DFT results

compound  case  functional  remark  enthalpy change from the free reactants at 298 K [kJ/mol]
product complex of the gas-phase abstraction Ru(C2H5)Cp(CO)2 + OH → Ru(CH3CH)Cp(CO)2 + H2O  calculated as a doublet  ωB97M-V//ωB97X-D3(BJ)  not checked against measurements  -111.1
an intermediate of the gas-phase ligand exchange MoO2F2 + AlCl3 → MoO2ClF + AlCl2F  singlet, with both the old and the new bonds  PW6B95-D3(BJ)//ωB97X-D3(BJ)  not checked against measurements  -103.9
reactant complex of the gas-phase oxidative addition Ir(acac)(CO) + SiH2Cl2 → Ir(SiH2Cl)(acac)Cl(CO)  singlet; acac: acetylacetonate  r2SCAN-D4//ωB97X-D3(BJ)  not checked against measurements  -102.6
the product complex of the gas-phase abstraction Ru(dmpd)2 + OH → Ru(CH3C(CH2)CHC(CH2)CH2)(dmpd) + H2O  doublet; dmpd: 2,4-dimethylpentadienyl  PW6B95-D3(BJ)//ωB97X-D3(BJ)  not checked against measurements  -117.3
intermediate of the gas-phase reaction Hf(N(CH3)2)3Cp + SiH(NH2)3 → HfH(N(CH3)2)2Cp + Si(NH2)3(N(CH3)2)  singlet, with both the old and the new bonds; second reactant: a molecular model of a hydride on nitride; surface modeled: silicon nitride  PW6B95-D3(BJ)//ωB97X-D3(BJ)  not checked against measurements  -36.8
reactant complex of the gas-phase reaction Ru(cyclo[CHCHCHCHN])(EtCp) + Si(OH)4 → Ru(cyclo[CHCHCHCHN])(OSi(OH)3) + EtCpH  singlet; second reactant: a molecular model of a silanol, in a model with no Si-H; surface modeled: silica; EtCpH: 1-ethylcyclopentadiene  PW6B95-D3(BJ)//ωB97X-D3(BJ)  not checked against measurements  -49.2
an intermediate of the gas-phase ligand exchange Ru(EtCp)(dmpd) + AlH3 → RuH(dmpd) + AlH2(EtCp)  singlet, with both the old and the new bonds; dmpd: 2,4-dimethylpentadienyl  PW6B95-D3(BJ)//ωB97X-D3(BJ)  not checked against measurements  -52.9
reactant complex of the gas-phase oxidative addition CoCp(CO) + NH3 → CoH(NH2)Cp(CO)  2S+1 = 3  r2SCAN-D4//ωB97X-D3(BJ)  not checked against measurements  -53.5
complex formed between Al(CH3)3 and CH3 prior to the gas-phase abstraction yielding Al(CH2)(CH3)2 and CH4  calculated as a doublet  ωB97M-V//ωB97X-D3(BJ)  not checked against measurements  -23.9
prereaction complex for gas-phase formation of AlH(CH3O)(CH3) and CH4 from AlH(CH3)2 and CH3OH by protonolysis  multiplicity: singlet  r2SCAN-D4//ωB97X-D3(BJ)  not checked against measurements  -85.5
Rh(PF3)2···SiH3Cl product complex formed by gas-phase abstraction from RhCl(PF3)2 by SiH3  calculated as a doublet  r2SCAN-D4//ωB97X-D3(BJ)  not checked against measurements  -163.7
the reactant complex of the gas-phase oxidative addition Rh(MeCp) + HI → RhH(MeCp)I  triplet  ωB97M-V//ωB97X-D3(BJ)  not checked against measurements  -72.3
complex formed between TiF4 and SiH3 prior to the gas-phase abstraction yielding TiF3 and SiH3F  calculated as a doublet  r2SCAN-D4//ωB97X-D3(BJ)  not checked against measurements  -8.9
gas-phase InF3···SiH2Cl2 adduct formed prior to ligand exchange to InClF2 and SiH2ClF  multiplicity: singlet  PW6B95-D3(BJ)//ωB97X-D3(BJ)  not checked against measurements  -58.4
gas-phase IrF6···AlCl3 adduct formed prior to ligand exchange to IrClF5 and AlCl2F  on the quartet potential energy surface  PW6B95-D3(BJ)//ωB97X-D3(BJ)  not checked against measurements; strong spin-orbit coupling is left out  -123.7
the reactant complex of the gas-phase reaction Ru(chd)(CO)2 + Si(OH)(NH2)3 → RuH(OSi(NH2)3)(chd)(CO)2  singlet; second reactant: a molecular model of a silanol on nitride; surface modeled: silicon nitride; chd: 1,3-cyclohexadiene  ωB97M-V//ωB97X-D3(BJ)  not checked against measurements  -109.7
prereaction complex for gas-phase formation of Ti(HCOO)Cl3 and HCl from TiCl4 and HCOOH by protonolysis  multiplicity: singlet  PW6B95-D3(BJ)//ωB97X-D3(BJ)  not checked against measurements  -35.5
the product complex of the gas-phase abstraction NbF5 + SiH3 → NbF4 + SiH3F  doublet  r2SCAN-D4//ωB97X-D3(BJ)  not checked against measurements  -103.5
the reactant complex of the gas-phase ligand exchange Ru(EtCp)(dmpd) + AlH3 → RuH(dmpd) + AlH2(EtCp)  singlet; dmpd: 2,4-dimethylpentadienyl  ωB97M-V//ωB97X-D3(BJ)  not checked against measurements  -83.3
product complex of the vapor-phase ligand redistribution Zn(C2H5)2 + BH3 → ZnH(C2H5) + BH2CH2CH3  multiplicity: singlet  PW6B95-D3(BJ)//ωB97X-D3(BJ)  not checked against measurements  -159.6
reactant complex of the gas-phase oxidative addition Ru(C2H5)Cp(CO) + NH3 → RuH(C2H5)(NH2)Cp(CO)  multiplicity: singlet  r2SCAN-D4//ωB97X-D3(BJ)  not checked against measurements  -50.1
pre-reaction complex of the gas-phase reaction MoO2Br2 + Si(OCH3)(OSiH3)3 → MoO2(CH3O)Br + SiBr(OSiH3)3  singlet; second reactant: a molecular model of a methoxy group; surface modeled: silica  PW6B95-D3(BJ)//ωB97X-D3(BJ)  not checked against measurements  -58.6
prereaction complex for gas-phase formation of MoO(NH2NH)F3 and HF from MoOF4 and N2H4 by protonolysis  multiplicity: singlet  r2SCAN-D4//ωB97X-D3(BJ)  not checked against measurements  -98.5
reactant complex of the gas-phase addition MoO2(acac)2 + H2O → MoO(acac)2(OH)2  singlet; acac: acetylacetonate  r2SCAN-D4//ωB97X-D3(BJ)  not checked against measurements  -31.3